- NH<sub>3</sub> overlayer on the Al/Cu-terminated η2-CuAl(001) surface, indexed with b < c < a, A = 1.23 nm²: harmonic free energies on r2SCAN+rVV10//rev-vdW-DF2 (remark: not checked against measurements; rough, and ignores reactions) equilibrium adsorbate coverage at 200 °C, p(NH<sub>3</sub>) = 10 Pa 0.8 per nm², equilibrium adsorbate coverage at 300 °C, p(NH<sub>3</sub>) = 10 Pa 0.0 per nm², equilibrium adsorbate coverage at 400 °C, p(NH<sub>3</sub>) = 10 Pa 0.0 per nm²